compound	symmetry	functional	remark	result	experiment
Y2MoCoSi2C	Cm	r²SCAN	-	elastic constant (C46) 0.9 GPa	-
GeTe	Cmcm, No. 63	r2SCAN+rVV10	-	gap slope with pressure -155 meV/GPa; calculated gap slope with log volume 4.29 eV; hydrostatic bulk modulus 27.8 GPa	GeTe (R3m): bulk modulus = 49.9 GPa
Ta4CrFe3	P4/mmm, No. 123	r²SCAN	metallic, and in good metals electrons carry most of the heat	bulk over shear modulus 2.41; longitudinal sound speed 4.93 km/s; transverse sound speed 2.55 km/s; mean sound speed 2.85 km/s; Debye temperature 349 K; minimum lattice thermal conductivity 0.94 W/(m K)	-
BaLaZrN3	P2_1/m, No. 11	r²SCAN	-	bulk over shear modulus 2.13; longitudinal sound speed 5.21 km/s; transverse sound speed 2.80 km/s; mean sound speed 3.13 km/s; Debye temperature 357 K; minimum lattice thermal conductivity 0.89 W/(m K)	-
Mg5Ag3In	P6_3/mcm, No. 193	r²SCAN	-	interband ε2 (3 eV) 5.7; interband ε2 (5 eV) 1.2	-
TlPb2PuCl8	Pmmm	r2SCAN+rVV10	-	site moments (Pu) 4.78 μB	-
Sm3Mn4Sn4	Immm, No. 71	r²SCAN	-	mean Bader charge (Sm) 1.42 e; mean Bader charge (Mn) 0.23 e; mean Bader charge (Sn) -1.29 e	-
Tl2UBr2Cl4	C2/m, No. 12	r2SCAN+U shifted to the HSE06 gap	-	refractive index at 589 nm (at 48° from a) 1.90; refractive index at 589 nm (along b) 1.91; refractive index at 589 nm (at 13° from c) 1.93	-
K3Cu2HP4O14	P-1, No. 2	r²SCAN	-	electron density of states mass 17 m_e; effective density of conduction states at 300 K 1.8e+21 per cm³; distance to the next conduction band of its spin 0.00 eV; hole mass 7.8 m_e; hole density of states mass 6.2 m_e; effective density of valence states at 300 K 3.8e+20 per cm³	-
CaZrO3	Pnma	r²SCAN	-	quadrupole coupling size (Zr) 21.6 MHz; highest NQR line (Zr) 6.20 MHz	-
Na2BaSi2O6	P2_1, No. 4	r²SCAN	-	elastic constant (C11) 91.1 GPa; elastic constant (C12) 28.7 GPa; elastic constant (C13) 46.2 GPa; elastic constant (C22) 118 GPa; elastic constant (C23) 50.6 GPa; elastic constant (C33) 114 GPa	-
Pd5Al3	Pbam, No. 55	r²SCAN	-	plasma frequency 3.82 eV; rms Fermi velocity 4.77 ×10⁵ m/s; resistivity times mean free path 17.8 ×10⁻¹⁶ Ω m²; lowest plasma frequency 3.44 eV; highest plasma frequency 4.06 eV; resistivity times mean free path along best axis 15.3 ×10⁻¹⁶ Ω m²	-
LaAgSnSe3	P2_1/m, No. 11	r2SCAN+rVV10	-	mean Bader basin volume (Ag) 19.5 Å³; mean Bader basin volume (La) 22.2 Å³; mean Bader basin volume (Sn) 23.1 Å³; mean Bader basin volume (Se) 31.9 Å³	-
TmAgS2	I4_1md, No. 109	HSE06	4f levels left out	calculated least direct gap 3.20 eV	-
Sc5CoPt2In2	P4/mbm, No. 127	r²SCAN	-	mean Bader basin volume (Sc) 12.0 Å³; mean Bader basin volume (Co) 27.8 Å³; mean Bader basin volume (Pt) 27.5 Å³; mean Bader basin volume (In) 29.3 Å³	-
TiCu4Zn5	P4/mmm, No. 123	r²SCAN	-	nearest neighbours (Cu–Zn) 2.53 Å; nearest neighbours (Ti–Zn) 2.77 Å	-
Cs2SrHgCl6	Fm-3m, No. 225	r2SCAN + SOC	-	valence spin splitting 0.00 meV; valence spin splitting coefficient α 0.00 eV Å; conduction spin splitting 0.00 meV; conduction spin splitting coefficient α 0.00 eV Å	-
LaAc2CuS5	Cmc2_1, No. 36	r²SCAN	-	formation energy -2.15 eV per atom	-
MgZrSb	I4/mmm, No. 139	r²SCAN	-	reflectance (450 nm) 39 %; reflectance (550 nm) 39 %; reflectance (633 nm) 35 %; reflectance (650 nm) 37 %	-
CoTa3S6	P6_322, No. 182	r²SCAN	-	mean Bader basin volume (Co) 10.4 Å³; mean Bader basin volume (Ta) 13.0 Å³; mean Bader basin volume (S) 20.7 Å³	-
RbSbTeO6	P312, No. 149	r²SCAN	-	shear modulus 27.8 GPa; Young's modulus 71.7 GPa; Poisson ratio 0.29; density 4.69 g/cm³; hydrostatic bulk modulus 42.2 GPa; universal anisotropy index 3.3	-
Ba4Fe3S6F4	Pnma	r²SCAN	-	distance to the next valence band of its spin 0.00 eV	-
Co3(AsO4)2	I-4, No. 82	HSE06	-	calculated least direct gap 3.49 eV	-
NaNiRuF6	C2/m	r2SCAN+U	-	volume 15.7 Å³ per atom	-